[rev-vdW-DF2//r2SCAN+rVV10] Si(100)-(2×1), with one H on each dimer atom, reaction Ge2H6 → GeH2(GeH3)* + H* (opening one of the surface's Si-Si bonds), 1.18 nm² cell (remark: not checked against measurements): energy change of reaction from isolated reactants to adsorbed products = -0.50 eV
[r2SCAN+rVV10] otherwise clean Si(001)-2×1, with one Sb atom just under the site, reaction Cl* + H* → HCl(g) (recombinative desorption) at neighbouring atoms of two dimers in one row (Si-Cl and Si-H), 2.36 nm² cell (remark: the saddle may be that of another motion): change in activation barrier due to zero-point energy = -0.05 eV
[GGA-PBEsol] Zn and Zr co-doped wurtzite AlN (8.33% and 8.33% of cation sites, respectively), 0 GPa, one Al40Zn4Zr4N48 quasirandom supercell, lowest of the unconstrained ferroelectric switching paths found, 48 formula units (remark: not checked against measurements): activation barrier for ferroelectric switching = 82.0 meV per formula unit
[ωB97M-V//ωB97X-D3(BJ)] the reactant complex of the gas-phase oxidative addition PtCl2(CO) + SiH2Cl2 → PtH(SiHCl2)Cl2(CO), singlet (remark: not checked against measurements): H(298 K) − ΣH(free reactants, 298 K) = -90.8 kJ mol⁻¹
[LAK] H on O's site in a stack of amorphous SiO2 between TiN(001) electrodes with 1.7 more O per nm², interface 1, 2.0 Å from the electrode's outermost plane, site bonded to 2 Si and 1 Ti, 8.6×10¹³ /cm² (remark: one site in one model): number of electrons transferred from the defect to the electrode (Bader) = -0.48, charge state of the H atom by Bader charge partitioning = -0.75 e
[GGA-PBEsol] a single Ru adatom on Ru(0001) with Pt in a quarter of its top layer (remark: the same calculation in r2SCAN+rVV10 missed its lab check on metal adatoms; the added element's arrangement is assumed): E_ad, free-atom reference (negative for exothermic adsorption) = -6.233 eV
[rev-vdW-DF2//PBE0-D3(BJ)] the gas-phase reaction Mo(acac)3 → Mo(CH3C(O)CHC(CH2)O)(acac)2 + H, acac: acetylacetonate (remark: not checked against measurements): ΔH_rxn at 298 K = 304.6 kJ mol⁻¹
[DD-RSH-CAM] rutile titanium dioxide, Ga substitutional on Ti (GaTi) (remark: this method missed its lab check on levels): zero-phonon line for electron capture in charge state 0 = 3.16 eV, lattice reorganization energy λ (e⁻ capture, initial q = 0) = 1.54 eV, mean phonon energy E_ph for capture of an electron by the 0 charge state = 57 meV, lower bound on the HR factor for electron capture at charge 0 = 27.0, classical barrier height E_b for radiationless electron capture at defect charge 0 = 0.42 eV, emission peak energy for radiative electron capture in charge state 0 = 1.62 eV
[ωB97M-V//ωB97X-D3(BJ)] gas-phase dissociative ionization e⁻ + SiF3(OMe) → SiF2(OMe)⁺ + F + 2 e⁻ (remark: not checked against measurements): thermochemical onset at 0 K = 14.81 eV
[HSE06 on r2SCAN geometries] a-In-Ga-O (cation ratio In:Ga = 1:1), In atom (bonded to 7 O; 3.96 Å from the defect) at an O vacancy (charge 0; the missing O was bonded to 1 In and 2 Ga; nearest metals Ga at 1.4 Å, Ga at 1.6 Å, In at 2.6 Å, In at 3.8 Å and In at 3.9 Å) (remark: such values missed their lab check, which had only other elements; a learned potential made the glass): ¹¹⁵In C_Q = 252 MHz
[HSE06-D3(BJ)//r2SCAN+rVV10] β-Si3N4(0001) with 6.0 OH and 6.0 NH per nm², reaction O-H* + MoCl5 → O-MoCl4* + HCl at a full inhibitor layer of (dimethylamino)trimethylsilane (bound by SiMe3(NMe2) + H* → SiC3H9* + C2H7N; 2.0 per nm²), 1.50 nm² cell (remark: not checked against measurements; the slab has a lower form): ΔE_r for non-interacting reactants going to non-interacting products = 0.46 eV
[ωB97X-D3(BJ)] gaseous LaCl3(OH2)⁺, doublet, cation of: aquatrichlorolanthanum: maximum Hirshfeld atomic spin population for Cl = 0.49, Hirshfeld spin population on the aqua ligand = 0.0